DFT results

crystal  symmetry  case  functional  remark  result
TiAu2  I4/mmm  Sc substituting for Ti, 1 in 9  r2SCAN+D3(BJ)  -  average DOS within approximately ±0.4 eV of the Fermi level 0.478 states/eV per atom; spin polarization near EF 38.94 %; total spin moment ms of the cell 4.048 μ_B; maximum atom-resolved spin moment 0.499 μ_B
Pd7B3  P63mc  neutral B vacancy, 40-atom cell  r2SCAN  -  avg. 1NN radial relaxation around the defect (+ outward, − inward) 0.017 Å; maximum host-atom displacement 0.093 Å
monoclinic Cu2In2S3Se  No. 5  -  PET-OMat-S (machine-learned potential)  -  bulk modulus 61 GPa
orthorhombic CoTa5  No. 65  -  BEEF-vdW  -  average DOS within approximately ±0.2 eV of the Fermi level 0.938 states/eV per atom
Hf4RhCu  P4/mmm  (110) surface, 9.0 Å film  HSE06  -  E_vac − EF 3.9 eV
BaAgAuF12  Pmm2  -  rev-vdW-DF2  -  atomic volume 17 Å³/atom
orthorhombic Ag5Mg5Sr2  No. 47  -  BEEF-vdW  -  atomic volume 25 Å³/atom
tetragonal AlBaFSi(101) surface  No. 129  11.5 Å thick  HSE06  -  calculated minimum direct band gap 0.254 eV
triclinic C2Ge4Si5Sn  No. 1  neutral tin-on-silicon antisite defect (SnSi) (site 5 of 5), supercell of 24 atoms  HSE06  doubtful: the cells may differ in a second way, such as a distortion that only some of them made, so their differences needn't come from the stated change  average DOS within approximately ±0.4 eV of the Fermi level 0.172 states/eV per atom
tetragonal Ga3MgY4  No. 123  -  LDA  -  average DOS within approximately ±0.4 eV of the Fermi level 0.592 states/eV per atom
tetragonal AlClH4Na2O4  No. 129  neutral sodium vacancy (VNa), vs. pure elements, 48 atoms/cell  PBEsol  -  E_form 5.3 eV
monoclinic MnO3Sc  No. 14  substitutional sulfur on the oxygen site (SO) (site 1 of 3), 1/24 substitution  HSE06  not the ground state  calculated largest gap near EF 2.414 eV; calculated energy separation between the highest filled and lowest empty states 2.414 eV; total spin moment ms of the cell 32 μ_B; maximum atom-resolved spin moment 3.509 μ_B
trigonal S7Sn4Te  No. 156  two-dimensional crystal, 2 layers thick  rVV10  doubtful  electron affinity 5.9 eV
cubic BrLi6O5P  No. 216  neutral oxygen vacancy (VO) (6-fold site), supercell of 52 atoms  HISS  -  calculated largest gap near EF 4.656 eV; calculated energy separation between the highest filled and lowest empty states 3.557 eV
monoclinic AlCl6In  No. 5  -  rVV10  -  atomic volume 25 Å³/atom
tetragonal CuPd2Sc(100) surface  No. 139  6.0 Å thick  HSE06  -  E_vac − EF 3.9 eV
tetragonal GaRhSr(100) surface  No. 129  17.4 Å thick  optB88-vdW  doubtful: it includes the strain energy of another functional's geometry  E_surf 1.1 J/m²
tetragonal Ni2P2U  No. 139  substitutional palladium on the nickel site (PdNi), 1/10 substitution  r2SCAN  -  average DOS within approximately ±0.4 eV of the Fermi level 0.763 states/eV per atom; spin polarization near EF 36.47 %; total spin moment ms of the cell 12.38 μ_B; maximum atom-resolved spin moment 2.148 μ_B
rhombohedral Br2Sr2Te  No. 166  two-dimensional crystal, 2 layers thick  rVV10  -  IP 5.9 eV
tetragonal AuCo2Zr2(100) surface  No. 127  10.4 Å thick  r2SCAN  -  E_surf 2.0 J/m²
monoclinic Al4CoCu5(010) surface  No. 12  5.9 Å thick  r2SCAN  doubtful  spin polarization near EF -4.21 %
Ba3ZrRu2O9  P63/mmc  Bi substituting for Ru, 1 in 4  SOGGA  doubtful: it includes the strain energy of another functional's geometry  substitutional energy 1.3 eV
monoclinic Ge5SiSn4  No. 8  neutral silicon-on-germanium antisite defect (SiGe) (site 3 of 5), supercell of 30 atoms  r2SCAN  -  average DOS within approximately ±0.4 eV of the Fermi level 0.059 states/eV per atom
rhombohedral Ga2SSe  No. 160  two-dimensional crystal, 4 layers thick  r2SCAN+D3(BJ)  -  conduction-band effective mass 0.42 m0
tetragonal Ag2Ba2Mg  No. 127  neutral silver vacancy (VAg), vs. pure elements, 30 atoms/cell  r2SCAN  -  E_form 0.5 eV
tetragonal IrZr2  No. 140  neutral interstitial iridium (Ir_i), supercell of 24 atoms  r2SCAN  -  maximum host-atom displacement 0.387 Å
Cs2Na3LiAs2  Pm  -  r2SCAN  -  a 7.167 Å; cell length b 4.973 Å; lattice parameter c 7.250 Å
orthorhombic BaGe2Ru2  No. 70  -  r2SCAN  -  a 6.482 Å; cell length b 10.57 Å; lattice parameter c 12.60 Å
A15 GeNb3  No. 223  substitutional lithium on the germanium site (LiGe), 6.25% Li substitution  HISS  doubtful: the average over energy may be far from the value at the Fermi level itself, and can even change the other way  average DOS within approximately ±0.4 eV of the Fermi level 0.706 states/eV per atom
TaIr  Pmma  (100) surface, 6.9 Å film  HSE06  -  calculated E_gap 0.0 eV
Sr2Zn4InAl3  P-4m2  neutral Zn vacancy (site 2 of 3), 30-atom cell  r2SCAN  -  average DOS within approximately ±0.4 eV of the Fermi level 0.385 states/eV per atom
Ca4Cu3Zn  Pmm2  neutral C interstitial, 32-atom cell, from the pure elements  MS0  doubtful: it includes the strain energy of another functional's geometry  E_form 1.9 eV